DFT results

## AlSn2Ge2TaO12 (Cmm2)
r2SCAN with the gap of HSE06, with independent particles results
largest principal refractive index in the long-wavelength limit: 2.03
Wemple–DiDomenico oscillator energy: 10.0 eV

## Bi₄MgO₉ (P2/c)
r2SCAN with the gap of HSE06, with independent particles results
largest principal refractive index in the long-wavelength limit: 2.33
Wemple–DiDomenico oscillator energy: 5.9 eV

## CaSiN2 (Pbca)
r2SCAN with the gap of HSE06, with independent particles results
largest principal refractive index in the long-wavelength limit: 2.10
Wemple–DiDomenico oscillator energy: 8.7 eV

## Bi₇Mg₅SiB₁₅O₄₀ (P1)
r2SCAN with the gap of HSE06, with independent particles results
largest principal refractive index in the long-wavelength limit: 1.99
Wemple–DiDomenico oscillator energy: 9.6 eV

## HfSnGeO₆ (Pna2₁), gap: HSE06
r2SCAN with the gap of HSE06, with independent particles results
largest principal refractive index in the long-wavelength limit: 2.01
Wemple–DiDomenico oscillator energy: 10.5 eV

## K2NaGaSb2 (Ibam)
r2SCAN+rVV10 with the gap of HSE06, with independent particles results
largest principal refractive index in the long-wavelength limit: 3.00
Wemple–DiDomenico oscillator energy: 3.3 eV

## calcite-type gallium borate (R3̄c)
r2SCAN with the gap of HSE06, with independent particles results
largest principal refractive index in the long-wavelength limit: 1.82
Wemple–DiDomenico oscillator energy: 12.9 eV

## LaYScAlO₆ (P2₁)
r2SCAN with the gap of HSE06, with independent particles results
largest principal refractive index in the long-wavelength limit: 2.00
Wemple–DiDomenico oscillator energy: 10.6 eV